Simulation summary

wurtzite CoO(0001) with 5.7 bridging OH per nm² (a model of cobalt's native oxide) versus methylated amorphous SiO2 (a model of SiOCH), with 2.8 Si-CH3 and 1.4 OH per nm², initial uptake of bis(ethylcyclopentadienyl)ruthenium after the inhibitor acetylacetone (enol) (100 Pa; a layer with a one-molecule gap in each cell wherever it stays), precursor partial pressure 10 Pa / transition-state theory on optB88-vdW//r2SCAN+rVV10 (no better than guessing on published processes) (remark: r2SCAN+rVV10 missed its lab check on sticking probabilities; first steps on ideal surfaces, not a film's selectivity; one patch of a glass that a learned potential made; the limits are for a further step that takes 1 s or no time; the slab may have a lower form; this approach missed its lab check on selectivity; this method nearly closes the oxide's gap; uptake on SiOCH may be too high; uptake on oxidised Co is rough) / lower-bound estimate of the decadic logarithm of the uptake-rate ratio of oxidised Co to SiOCH at 150 °C 3.8 / upper limit of the base-10 logarithm of the uptake rate on oxidised cobalt relative to SiOCH at 150 °C 7.5